First-principles data

1. cubic Fe<sub>4</sub>VZr in F-43m: r2SCAN interband ε<sub>2</sub> at 3 eV 15, interband ε<sub>2</sub> at 5 eV 9.7
2. monoclinic TmNaBr<sub>4</sub> in P2/m: r2SCAN+rVV10 hole effective mass along the a axis 1.4 m0, hole mass along the b-axis 1.6 m0, effective hole mass along the ab-plane normal 6.6 m0
3. NiPdTe3 in Cmc21: r2SCAN number of electrons in occupied 5p states per Te atom 4.2, Te 5p-band center vs. E<sub>F</sub> (occupied states) -3.89 eV
4. monoclinic ZnPb<sub>2</sub>TeO<sub>6</sub> in C2/m: r2SCAN shifted to the HSE06 gap n (E ∥ b, λ = 589 nm) 2.31, principal refractive index at 589 nm (59° from a) 2.31, refractive index n for 589 nm light polarised at 23° to the c axis 2.33